| formula | space group | theory | remark | result |
|---|---|---|---|---|
| Ga5AlN6 | Cmmm | r2SCAN+D3(BJ)-ATM | doubtful | hole effective mass (harmonic mean over directions) 0.639 m₀ |
| Nb2OsNiSn2 | I-42d | r2SCAN+rVV10 | - | hole effective mass (harmonic mean over directions) 0.390 m₀ |
| Ba4ClF7 | Pm | hybrid DFT (HSE06) | doubtful | hole effective mass (harmonic mean over directions) 8.507 m₀ |
| LiSiNO | R3m | SCAN+rVV10 | doubtful | hole effective mass (harmonic mean over directions) 1.815 m₀ |
| HfPtSSe3 | Pm | DFT (LDA) | doubtful: the gap is so narrow that the bands may be inverted | hole effective mass (harmonic mean over directions) 0.522 m₀ |
| SrMgO4 | C2 | vdW-DF2 | - | hole effective mass (harmonic mean over directions) 2.022 m₀ |
| RbScGeBr3Cl3 | P1 | DFT (LDA) | doubtful: it relaxed to a cell whose proportions differ from the given one's by over 8% | hole effective mass (harmonic mean over directions) 1.618 m₀; ΔE_mix vs. P312 RbScGeCl6 and P312 RbScGeBr6 -3.128 meV atom⁻¹ |
| ZrSn2S5Se | P3m1 | r2SCAN+D3(BJ) | - | hole effective mass (harmonic mean over directions) 0.340 m₀ |
| NaLuBi2O6 | R3 | DFT (r2SCAN) | - | hole effective mass (harmonic mean over directions) 1.621 m₀ |
| CsRb3As4H4 | P1 | DFT (r2SCAN) | - | hole effective mass (harmonic mean over directions) 0.546 m₀; frequency of the highest optical mode at Γ in the computed cell 2032 cm-1; ΔE_mix vs. C2/m CsAsH and C2/m RbAsH 4.113 meV atom⁻¹ |
| Cs2MnF2Cl4 | I4/mmm | DFT (PBEsol) | doubtful | hole effective mass (harmonic mean over directions) 1.467 m₀ |
| calcium zirconate | R-3 | DFT (PBEsol) | doubtful | hole effective mass (harmonic mean over directions) 2.420 m₀ |